Calculated properties

Within r2SCAN+rVV10, ordered CuTe0.2S0.8 (space group #164) is found to have a ρ of 5.28 g cm⁻³, an energy relative to competing phases of 11 meV atom⁻¹, an energy of cohesion of 3.79 eV atom⁻¹ and a DOS at the Fermi level of 0.56 per eV per atom.